Formula, Theory, Remark, Result, observed
Zr(0001) on YF3(001) (β-YF3 structure), r²SCAN+rVV10 with HSE06 band edges, -, Schottky barrier to the conduction band 3.16 eV, -
Pd2Si on AlAs(110), r²SCAN with HSE06 band edges, this method failed a lab check: a barrier's change between two contacts on one III–V crystal; this method failed a lab check: a barrier's change between two nitrides or other such compounds on Si or Ge, Schottky barrier to the conduction band 1.03 eV; Schottky barrier to the valence band 0.967 eV, -
Fm-3m Cu(111)/R-3m SnSb2Te4(0001) interface, r²SCAN+rVV10 with HSE06 band edges, this method failed a lab check: a barrier's change between two metals on one substrate, Schottky barrier to the conduction band -0.275 eV; Schottky barrier to the valence band 0.493 eV, -
Ru(0001) coating on CaMoO4(001) (scheelite type), r²SCAN+rVV10 with HSE06 band edges, -, Schottky barrier to the conduction band 0.904 eV, -
"Im-3m Li(100)/P42/nmc ZrO2(001) interface, lattice match 4", r²SCAN+rVV10 with HSE06 band edges, this method failed a lab check: a barrier's change between two metals on one substrate, Schottky barrier to the conduction band 0.601 eV; Schottky barrier to the valence band 5.09 eV, -
Pm-3n Mo3Si(110)/F-43m ZnS(110) interface, r²SCAN+rVV10 with HSE06 band edges, this method failed a lab check: a barrier's change between two metals on one substrate, Schottky barrier to the conduction band 1.46 eV; Schottky barrier to the valence band 1.95 eV, -
Pd(111) coating on In2O3(0001) (corundum structure), r²SCAN+rVV10 with HSE06 band edges, -, Schottky barrier to the conduction band 0.683 eV, -
Fm-3m Pt(100)/F-43m SiC(100) interface, r²SCAN+rVV10 with HSE06 band edges, this method failed a lab check: a barrier's change between two metals on one substrate, Schottky barrier to the conduction band 0.576 eV; Schottky barrier to the valence band 1.65 eV, "Pt on SiC (4H): Schottky barrier for electrons 1.39 eV (film, (0001) face, n-type, metal sputtered at 200 C, I-V)"